1. Ru(0001) surface with a 1/4 ML p(2×2) oxygen adlayer in hcp hollow sites, W atom (in F5W; bonded to 5 F, and to O of the surface) of the adsorbed product of the step WF6 → WF5* + F*, adsorption density 0.99 nm⁻²: PBEsol ΔSCF on r²SCAN+rVV10 geometries (remark: not checked against measurements; the product may have lower forms; less sure for a transition metal in a compound) W 4f7/2 BE shift from W with 6 bonded F neighbors in WF$_6$ vapor (WF of the adsorbate-free surface added) -5.63 eV
2. hexagonal lanthanum sesquioxide, Cu dopant on a La site, total spin moment of 0 μB in the 0 charge state and 1 μB in the -1 charge state: HSE06 (remark: it has rearranged away from the named sites) ΔQ (0/-1) 2.54 amu^½ Å, maximum atomic displacement between charge states 0 and -1 0.28 Å
3. alpha-Al2O3 (space group R-3c), La on Al's site next to interstitial Cu, charge +3, spin 1, about C1 symmetry, nucleus: O with 1 Cu at 1.91 Å and 4 Al at 1.95 to 2.11 Å, 1.91 Å from the atom with the most spin: PBEsol on HSE06 geometries Fermi contact hyperfine coupling a$_{iso}$ of ¹⁷O -15.2 MHz, ¹⁷O anisotropic HFCC A$_{aniso}$ (A∥ = A$_{iso}$ + 2A_aniso) -15.3 MHz, ¹⁷O C$_Q$ -3.61 MHz, Voronoi spin population of the atom 0.173 electrons
4. monoclinic hafnium(IV) oxide (space group P2$_1$/c, no. 14), Ag dopant on a Hf site, charge +2, spin 1/2, about C1 symmetry, nucleus: Hf with 7 O at 2.01 to 2.28 Å, 2.2 Å from the atom with the most spin, mean of 2 alike: r²SCAN on HSE06 geometries (remark: the isotropic part lacks core polarization) isotropic hyperfine coupling constant of ¹⁷⁷Hf -14.5 MHz, dipolar ¹⁷⁷Hf hyperfine coupling constant T (A∥ = a$_{iso}$ + 2T) 0.74 MHz
5. wurtzite aluminium nitride, complex formed by a Hf dopant on an Al site and a Li dopant on an Al site, charge +1, spin 1, about Cs symmetry, nucleus: Al with 4 N at 1.87 to 1.91 Å, 1.91 Å from the atom with the most spin, mean of 2 alike: PBEsol on HSE06 geometries (remark: the isotropic part lacks core polarization) a$_{iso}$(²⁷Al) -9.87 MHz, ²⁷Al anisotropic hyperfine constant b (A∥ = a + 2b) 0.60 MHz
6. non-crystalline In-Zn oxide of metal composition In:Zn = 1:1, O atom (bonded to 2 In and 1 Zn at 1.87 to 2.28 Å), quenched structure 6, no defects: r²SCAN with semicore states (remark: such values missed their lab check; a learned potential made the glass) C_Q (e²qQ/h) of ¹⁷O 4.28 MHz
7. reactant complex of the gas-phase abstraction Pt(CH3)3Cp + Cl → Pt(CH2)(CH3)2Cp + HCl, calculated as a doublet: ωB97X-D3(BJ) scissile C–H bond distance 1.10 Å, C–H Mayer BO (bond cleaved in the reaction) 0.95, Cl–H separation for the bond created by the reaction 2.90 Å, Mayer bond order (MBO) of the Cl–H bond created during the reaction 0.00
8. molybdenum hemicarbide (space group Pbcn, no. 60), Cd dopant on a C site, element-rich limits at μ$_i$ = μ$_i$(pure element) or where a vacancy formation energy reaches zero, other compounds neglected: optB86b-vdW on r²SCAN geometries (remark: not checked against measurements) solution energy of Cd under Mo-rich conditions, relative to bulk Cd 7.19 eV, solution energy of Cd under C-rich conditions, relative to bulk Cd 7.75 eV